Formula  Space group  System  Method  Remark  Result
amorphous SiO$_2$ with a surface OH density of 4.1 nm⁻²  -  reaction O-H* + O-Al(NMe2)2* → (O)2Al(NMe2)* + HNMe2 (later ligand exchange; following O-H* + Al(NMe2)3 → O-Al(NMe2)2* + HNMe2; the grafted Al is bonded to one O and one OH of the surface), cell area 1.45 nm²  rev-vdW-DF2//r2SCAN+rVV10  r2SCAN+rVV10 missed its lab check on barriers; may be largely strain; one patch of a glass that a learned potential made; the path ends above the lowest product, and the step's own rise may be far lower  maximum rise in energy from any state to a later one on the full reaction and desorption profile 1.69 eV
CuAu-I ordered InGaAs$_2$  #115  pair made of interstitial H and Zn substituting for Ga, In and Ga in alternate (001) planes (the real alloy is mostly random), charge 0, Cs symmetry, atom: the defect's H, with 1 As as neighbours  r2SCAN  -  highest single-atom vibrational wavenumber with all other atoms frozen 2092 cm^-1; single-atom vibrational frequency along the axis of intermediate stiffness with all other atoms frozen 484 cm^-1; ν̃_E (softest axis, all other atoms fixed) 402 cm^-1
CH$_3$CCHC(CH$_2$)O adsorbed on Al/Cu-terminated η2-CuAl (001) (b < c < a axis convention)  -  -  rev-vdW-DF2  -  net Bader charge of the adsorbate -1.67 e; change in work function due to adsorption of one adsorbate per 1.23 nm² -0.15 eV; harmonic ν$_{max}$ of the adsorbate 3078 cm^-1
Y adatom on free-standing graphene with a F-passivated six-atom pore (one ring missing), one F on each of the 6 rim atoms  -  -  RPBE on r2SCAN+rVV10 geometries  not checked against measurements; a trap on the path costs more to leave; leaving the opening costs more  E$_b$ for penetration through the sheet, from the landing site 0.22 eV
single W adatom on Cu(111) with 0.25 ML Mn substituted into the top layer  -  -  PBEsol  not checked against measurements; functionals disagree on its spin; the added element's arrangement is assumed  activation energy for adatom exchange with a surface atom 1.456 eV
amorphous ternary oxide containing gallium and zinc in a mole ratio of 2 to 1  -  O atom (bonded to 2 Ga and 1 Zn; 2.88 Å from the defect) at an O vacancy holding one H (charge -1; as H on metal; the missing O was bonded to 3 Ga; nearest metals Ga at 1.5 Å, Ga at 2.0 Å, Zn at 2.7 Å, Ga at 2.8 Å and Zn at 3.4 Å)  r2SCAN  not checked against measurements; a learned potential made the glass; metals trap two of the electrons; without the cell's charged background, about 0.2 eV higher per unit of positive charge; with the core hole its sign may differ  initial-state O 1s core-level shift (CLS) from the mean O binding energy in the defect-free film -0.35 eV; O 1s binding energy shift in the initial-state approximation, relative to the same atom without the defect -0.07 eV
α-AlF$_3$(01$\bar{1}$2) with a single AlF$_3$ ad-unit  -  ligand transfer F* + AlCl(CH3)2 → Cl* + AlF(CH3)2, which hands Cl to the added Al atom (originally bonded to 5 F; already with 2 Cl in place of as many F), 1.92 nm² supercell  RPBE//r2SCAN+rVV10  not checked against measurements  adsorption energy E$_{ads}$ prior to reaction, with negative values for exothermic adsorption -1.04 eV; reaction energy from the separated reactants to the separated products 0.29 eV
amorphous ternary oxide containing indium and gallium in a mole ratio of 1 to 1  -  O atom (neighbours Ga at 1.91 Å (which has 5 O), In at 2.08 Å (5 O), In at 2.13 Å (5 O)), defect-free quenched configuration #5, spectral broadening 1 eV, measured ZnO peak used as the energy calibration standard  r2SCAN with half a core hole  not checked against measurements; a learned potential made the glass  oxygen K-edge photoabsorption cross section at peak 1 of 3 0.80 Mb; peak absorption cross section at the oxygen K edge (2nd peak out of 3) 0.98 Mb; photoabsorption cross-section σ at the 3rd of 3 O K-edge peaks 0.85 Mb